Computed values

| Crystal | Method | Remark | Result |
|---|---|---|---|
| CaMg₂/H-terminated diamond(111) Schottky contact | r2SCAN with HSE06 band edges | this method failed its lab check | electron barrier 3.69 eV; hole barrier 1.60 eV |
| Ta(110) bonded to Ta₂O₅(100) (B-type pentoxide type) | r2SCAN+rVV10 | this method failed a lab check: a work of adhesion's change between two substrates | work of separation 2.47 J/m²; work of adhesion (at most twice the metal's surface energy) 2.47 J/m²; contact angle 98 degrees |
| GaGeTe on MoSi2N4 | r2SCAN+rVV10 with HSE06 band edges | - | electron barrier from the lower sheet into the upper -0.177 eV |
| amorphous Hf₀.₉La₀.₁O₁.₉₅–GaAs interface | r2SCAN meta-GGA | a learned potential made the glass; this method failed its lab check | insulator density 8.592 g/cm³; insulator's optical permittivity 4.111 |